First-principles data

At the DFT (r2SCAN) level, C on Ga's site next to interstitial F in wurtzite GaN (space group P63mc) (remark: C_Ga–F_i can rearrange into a lower defect) shows a (+/0) CTL above the VBM of 0.40 eV.